Computed values

| formula | symmetry | case | functional | remark | result |
|---|---|---|---|---|---|
| In$_3$FeZr$_2$ | P6$_3$/mmc, hexagonal | - | PBEsol+DMFT | not the ground state | largest long-lived d-shell local moment in the paramagnetic state 1.805 μB; max. instantaneous d moment 2.346 μB; effective mass enhancement 2.296 |
| B$_4$PNSb$_2$ | Pmm2, orthorhombic | - | DFT (r2SCAN) | - | calculated electronic band gap 0.00 eV |
| HgCd$_2$Pb$_2$Se$_5$ | Cm, monoclinic | - | DFT (r2SCAN) | - | formation energy per atom -0.52 eV per atom |
| paraelectric TaLiO$_3$ | - | [0001]–[1-100] shear strain: +4.5% | DFT-PBEsol | - | strain energy 7.514 meV per atom; σ$_{shear}$ 5.037 GPa |